Computed values

Calculations on CH3NCCH adsorbed on Al/Co-terminated CoAl(110) with RPBE//rev-vdW-DF2 (remark: the same calculation in rev-vdW-DF2 missed its lab check) yield a formation energy (gas-phase references: CH4, NH3, H2) of 4.70 eV.

With DD-PBE0, we obtain for N on O's site in amorphous In-Ga oxide (In:Ga = 2:1) (at an O site originally bonded to In at 2.08 Å, In at 2.14 Å, In at 2.15 Å, In at 2.40 Å, Fermi level at the conduction band minimum, against ½N2 and ½O2) (remark: a learned potential made the glass; not checked against measurements, and a related check on crystals missed; one site in one model) a formation energy in charge state +1 of 6.33 eV and a formation energy in charge state -1 of 3.84 eV.

Calculations on Mo(cyclo[C(CHCH3)CHCHCHCHCH])(PhEt) adsorbed on Mo(111) (PhEt: ethylbenzene) with rev-vdW-DF2 (remark: this method missed its lab check) yield a formation energy, ΔE_form, using solid Mo, CH4 gas and H2 gas as references of 10.95 eV.

Calculations on star-C4 adsorbed on Ru/Si-terminated CsCl-type RuSi(110) (star-C4: three bare carbon atoms around a fourth) with rev-vdW-DF2 (remark: this method missed its lab check) yield an E_f (vs. CH4(g), H2(g)) of 8.52 eV.

Calculations on interstitial O in amorphous Ga-Zn oxide (Ga:Zn = 2:1) (at a site where it rests at charge 0 as a peroxide ion, with O bonded to Ga at 1.94 Å, Ga at 1.96 Å, and O bonded to Ga at 1.89 Å, Zn at 2.33 Å, Fermi level at the conduction band minimum, against ½O2) with DFT-HSE06 (remark: a learned potential made the glass; not checked against measurements, and a related check on crystals missed; one site in one model) yield a formation energy in charge state 0 of 0.98 eV and a formation energy in charge state -2 of -2.43 eV.

With rev-vdW-DF2, we obtain for CuO(hfac) adsorbed on the Cu(111) surface (hfac: hexafluoroacetylacetonate) (remark: this method missed its lab check) a formation energy relative to Cu(s), H2O(g), CH4(g), HF(g) and H2(g) of 10.09 eV.

With r2SCAN+rVV10//rev-vdW-DF2, we obtain for CH3CNHC/Ru(10-15) (remark: the same calculation in rev-vdW-DF2 missed its lab check) a formation energy (gas-phase references: CH4, NH3, H2) of 2.39 eV.

Calculations on a peroxo species hosting self-trapped holes (charge state +2) in amorphous In-Ga-Zn-O (cation composition 2:1:2) (no more than a few Å from an O site at the VB top that originally had one Zn–O bond of 1.98 Å and In–O bonds of 2.13 and 2.14 Å, Fermi level at Ec, defect-free film taken as zero) with DFT-r2SCAN (remark: a learned potential made the glass; not checked against measurements, and a related check on crystals missed; one site in one model) yield a formation energy in charge state +2 of 1.80 eV.